First-principles data

diamond cubic Si in Fd-3m, interstitial C, charge +1, spin 1/2, about C2v symmetry, nucleus: Si with 1 C at 1.77 Å and 2 Si at 2.29 Å, 1.77 Å from the atom with the most spin by HSE06 hybrid DFT (remark: the isotropic part lacks core polarization) -> ²⁹Si principal hyperfine coupling constant (smallest in magnitude) 40.1 MHz, ²⁹Si hyperfine parameter A2 (principal values ordered by magnitude) 40.3 MHz, ²⁹Si HF tensor principal value Aii (largest in magnitude) 40.8 MHz